(010) PtGe4 surface (space group No. 68) | RPBE | RPBE ΔE_ads(*H): 0.075 eV | RPBE-calculated adsorption energy E_ads for CO: -0.46 eV | RPBE ΔΔE_ads (H − CO): 0.53 eV
(10-10) Ba6NiCu surface (space group No. 163) | RPBE | RPBE ΔE_ads(*H): -0.44 eV | RPBE-calculated adsorption energy E_ads for CH3: 0.68 eV | RPBE ΔΔE_ads (H − CH3): -1.12 eV
(001) ThNi2In surface (space group No. 51) | RPBE | RPBE ΔE_ads(*H): -0.31 eV | RPBE-calculated adsorption energy E_ads for OH: -1.27 eV | RPBE ΔΔE_ads (H − OH): 0.97 eV
(001) Mn4Fe3Al surface (space group No. 71) | RPBE | RPBE ΔE_ads(*H): -0.605 eV
(0001) ZrGa4C4 surface (space group No. 164) | RPBE | RPBE ΔE_ads(*H): 0.06 eV
(102) Sr5Cd3 surface (space group No. 140), slab: large | RPBE | RPBE ΔE_ads(*H): -0.61 eV
(001) Ta4NbC4 surface (space group No. 87) | RPBE | RPBE ΔE_ads(*H): -0.333 eV
ZrCu4Si2 (space group No. 136) | RPBE | RPBE ΔE_ads(*H): -0.398 eV
(121) Tm3Cu4Ge4 surface (space group No. 71) | RPBE | RPBE ΔE_ads(*H): -0.295 eV | RPBE-calculated adsorption energy E_ads for CO: -0.61 eV | RPBE ΔΔE_ads (H − CO): 0.31 eV
(10-10) CaCu5 surface (space group No. 191) | RPBE (remark: relaxed again to a volume 9% larger than its try's) | RPBE ΔE_ads(*H): -0.46 eV | RPBE ΔE_ads(*S): -2.31 eV | RPBE adsorption energy of H relative to that of S: 1.85 eV
(20-1) Sr3GaGe3 surface (space group No. 12) | RPBE | RPBE ΔE_ads(*H): 0.00 eV | RPBE-calculated adsorption energy E_ads for OH: -1.37 eV | RPBE ΔΔE_ads (H − OH): 1.37 eV
(01-12) NiTiF6 surface (space group No. 148) | RPBE (remark: relaxed again to an a axis 12% longer than its try's) | RPBE ΔE_ads(*H): 1.04 eV
(105) LuNiGe2 surface (space group No. 71) | RPBE | RPBE ΔE_ads(*H): -0.04 eV
Zr3SiC (space group Cmcm), (010) surface, slab: large | RPBE | RPBE ΔE_ads(*H): -0.84 eV
Fe4Al3 (space group I4/mmm), (001) surface | RPBE | RPBE ΔE_ads(*H): -0.06 eV | RPBE-calculated adsorption energy E_ads for CH3: 0.40 eV | RPBE ΔΔE_ads (H − CH3): -0.46 eV
(010) AgMg2InSe4 surface (space group No. 8) | RPBE (remark: relaxed again to a volume 9% larger than its try's) | RPBE ΔE_ads(*H): 0.94 eV
(112) Mn3Ga2Al2 surface (space group No. 12) | RPBE | RPBE ΔE_ads(*H): -0.28 eV | RPBE-calculated adsorption energy E_ads for OH: -0.65 eV | RPBE ΔΔE_ads (H − OH): 0.37 eV
(110) Hf2Pd3Zn surface (space group No. 99) | RPBE | RPBE ΔE_ads(*H): -0.32 eV
(11-20) MnCoGa surface (space group No. 156), slab: large | RPBE | RPBE ΔE_ads(*H): -0.50 eV | RPBE ΔE_ads(*N): -0.37 eV | RPBE adsorption energy of H relative to that of N: -0.129 eV
(01-15) Hf2ZrN2 surface (space group No. 166) | RPBE | RPBE ΔE_ads(*H): -1.22 eV
L12 La3In (space group Pm-3m), (111) surface | RPBE | RPBE ΔE_ads(*H): -0.67 eV | RPBE-calculated adsorption energy E_ads for OH: -1.98 eV | RPBE ΔΔE_ads (H − OH): 1.31 eV
Ni2TiO4 (space group Fd-3m), (100) surface | RPBE | RPBE ΔE_ads(*H): -0.50 eV | RPBE-calculated adsorption energy E_ads for OOH: 3.609 eV | RPBE ΔΔE_ads (H − OOH): -4.11 eV
(010) Gd2Ni2In surface (space group No. 65) | RPBE | RPBE ΔE_ads(*H): -0.59 eV | RPBE-calculated adsorption energy E_ads for CH3: 0.57 eV | RPBE ΔΔE_ads (H − CH3): -1.16 eV
SrPdSn3 (space group I4mm), (112) surface | RPBE | RPBE ΔE_ads(*H): 0.22 eV | RPBE ΔE_ads(*S): -0.78 eV | RPBE adsorption energy of H relative to that of S: 1.00 eV
WPt8 (space group No. 139) | RPBE | RPBE ΔE_ads(*H): -0.38 eV
(311) AgCr2Te4 surface (space group No. 227) | RPBE | RPBE ΔE_ads(*H): 0.57 eV | RPBE ΔE_ads(*Cl): -0.54 eV | RPBE adsorption energy of H relative to that of Cl: 1.11 eV
(310) Zr3Al2 surface (space group No. 136) | RPBE | RPBE ΔE_ads(*H): -1.04 eV | RPBE-calculated adsorption energy E_ads for OH: -2.42 eV | RPBE ΔΔE_ads (H − OH): 1.38 eV
(101) Zr5O2N5 surface (space group No. 12) | RPBE | RPBE ΔE_ads(*H): -0.553 eV
(10-12) HfTaB4 surface (space group No. 191) | RPBE | RPBE ΔE_ads(*H): -0.58 eV
(010) MgZr2N3 surface (space group No. 62) | RPBE | RPBE ΔE_ads(*H): 0.28 eV
(111) Cu7Au surface (space group No. 225) | RPBE | RPBE ΔE_ads(*H): -0.20 eV | RPBE-calculated adsorption energy E_ads for OOH: 3.588 eV | RPBE ΔΔE_ads (H − OOH): -3.79 eV
(10-11) Er2Cu11Ga6 surface (space group No. 166) | RPBE | RPBE ΔE_ads(*H): -0.30 eV | RPBE ΔE_ads(*S): -1.68 eV | RPBE adsorption energy of H relative to that of S: 1.38 eV